DFT results

Compound	Space group	Case	Method	Remark	Formation energy from the elements [eV atom⁻¹]
C5As4	#161	-	rev-vdW-DF2	-	1.39
As2SSe2	#166	-	PET-OMat-S+D3(BJ) (machine-learned potential)	-	-0.16
MgIrSn2	#63	-	PET-OMat-S (machine-learned potential)	-	-0.33
NiSiP2	#115	-	LDA	-	-0.32
Sc3PdNi2	#123	-	LDA	doubtful: it includes the strain energy of another functional's geometry	-0.63
W2AlInS8	C2/m	C2/m order with 100% unlike pairs	HSE06	-	-0.55
HfVMoGa4	#119	-	PBEsol	-	-0.35
CoTeO	#129	-	r²SCAN	-	-0.47
Ca4MgTe4S	#71	-	HSE06	-	-1.71
Zr2PtSi2	#71	-	PET-OMat-S (machine-learned potential)	-	-1.05
Ti4RuZn	#123	-	MACE-MPA-0 (machine-learned potential)	-	-0.33
RbCdBiBr6	#149	-	HSE06	-	-1.19
Cs4NaLiB2P4	#8	-	WC	-	-0.41
Ir7Ge3Si	#187	-	PBEsol	doubtful: it relaxed to a cell whose proportions differ from the given one's by over 8%	-0.07
Au2Si	#225	-	PBEsol	-	-0.03
InGa2BP4	#160	-	HSE06	-	-0.20